{"compound": "OH-terminated amorphous SiO2 (4.1 OH nm⁻²)", "system": "reaction O-H* + MoO2Br2 → O-MoO2Br* + HBr at a full inhibitor layer of bis(dimethylamino)dimethylsilane (bound by SiMe2(NMe2)2 + H* → SiC4H12N* + C2H7N; 2.1 per nm²), 1.45 nm² slab cell, gas phase at 10 Pa", "method": "transition-state theory on r²SCAN+rVV10", "remark": "not checked against measurements; an unconfirmed saddle; one patch of a glass that a learned potential made; the slab has a lower form; with estimated vibrations", "Arrhenius parameter E_a for the rate constant from the adsorbed state at 400 °C [eV]": 0.80, "log10(A / s⁻¹) for the reaction from the adsorbed state at 400 °C": 13.2, "log10 of the rate constant from the adsorbed state in s⁻¹ at 400 °C": 7.2, "base-10 logarithm of the reverse rate coefficient in s⁻¹ at 400 °C": 10.9, "log10 of the probability of reaction per gas-surface collision at 400 °C": -4.6}
{"compound": "otherwise adsorbate-free Si(001)-2×1 at +3.0% in-plane strain", "system": "reaction SiH2* → SiH* + H* (decomposition of an adsorbed fragment; the group's H moves to a surface Si atom that is two bonds from its site) bridging the two atoms of one dimer (Si and Si), A = 2.51 nm² per surface cell", "method": "transition-state theory on RPBE//r²SCAN+rVV10", "remark": "r2SCAN+rVV10 missed its lab check on barriers; a bare dimer is flat rather than buckled in some state; on this stretched face a flat dimer may be lower; the path was followed in a higher electronic state", "log k (base 10, s⁻¹), 400 °C": 4.8, "log k (base 10, s⁻¹), 600 °C": 6.7, "log k (base 10, s⁻¹), 800 °C": 7.9, "log k (base 10, s⁻¹), 1000 °C": 8.7}
{"compound": "an interstitial N2 molecule in amorphous InGaZnO4 (cooled at 270 K/ps)", "system": "charge 0, as an N2 molecule, with N bonded to In at 2.62 Å, and N bonded to no metal", "method": "r2SCAN meta-GGA", "remark": "a learned potential made the glass", "bond distance R_N–N [Å]": 1.094, "ω_max of the defect (harmonic, host fixed) [cm-1]": 2385, "Bader charge averaged over those N atoms [e]": -0.02}
{"compound": "Ru(C2H5)Cp(CO)2 adsorbed on Ru(0001) precovered with 10.1 O per nm²", "system": "in-plane cell area 1.59 nm²", "method": "RPBE//rev-vdW-DF2", "remark": "a rough estimate, and no saddle; the path's top lies elsewhere", "E_pen through the adlayer (relative to the gas phase) [eV]": 3.42}
{"compound": "reaction Mo(PhEt)* → Mo(cyclo[C(CHCH3)CHCHCHCHCH])* + H* on Mo(321)", "system": "PhEt: ethylbenzene", "method": "rev-vdW-DF2", "remark": "this method missed its lab check; the barrier may be too low, as DFT didn't follow the whole path", "activation energy (E_a) relative to the adsorbed reactant state [eV]": 0.34}
{"compound": "OH-terminated amorphous HfO2 (6.7 OH nm⁻²)", "system": "reaction O-[C3H9Si]* + Hf(MeCp)2Me2 → O-Hf(MeCp)2Me* + [C3H9Si]Me (Hf(MeCp)2Me2 = dimethylbis(methylcyclopentadienyl)hafnium) at a full inhibitor layer of (dimethylamino)trimethylsilane (bound by SiMe3(NMe2) + H* → SiC3H9* + C2H7N; 2.5 per nm²), less one molecule per cell,, A = 1.19 nm² per cell", "method": "HSE06-D3(BJ)//r²SCAN+rVV10", "remark": "not checked against measurements; one patch of a glass that a learned potential made", "ΔE_rxn (separated reactants → adsorbed products) [eV]": -0.08, "reaction energy between isolated reactants and isolated products [eV]": -1.16}
{"compound": "cubic Rh", "space_group": "Fm-3m, no. 225", "system": "aluminum diffusing by the vacancy mechanism, occupying the Rh lattice site, associated with a missing Rh atom", "method": "optB86b-vdW on r²SCAN geometries", "remark": "the same calculation in r2SCAN missed its lab check on differences between solutes", "diffusion activation energy at the equilibrium vacancy concentration [eV]": 3.64, "activation energy of diffusion at a fixed vacancy concentration [eV]": 1.60}
{"compound": "reaction Mo((CH3)3CNH)(NH)* + H* → Mo(NH)* + (CH3)3CNH2* on Mo/N-terminated β-Mo2N(001)", "method": "RPBE//rev-vdW-DF2", "remark": "this method puts whole depositions too far uphill; the program warned about an electronic state", "reaction energy E_rxn, non-interacting separate adsorbates [eV]": 1.03}
{"compound": "monoclinic ZrO2", "system": "In_Zr center, spin state with total moment 1 μB for defect charge 0 and 0 μB for defect charge -1", "method": "r2SCAN meta-GGA", "remark": "the same atoms are lower as another defect; depends on the cell's size", "total mass-weighted distortion ΔQ (0/-1) [amu^½ Å]": 0.52, "peak atomic displacement for the 0/-1 charge-state pair [Å]": 0.02}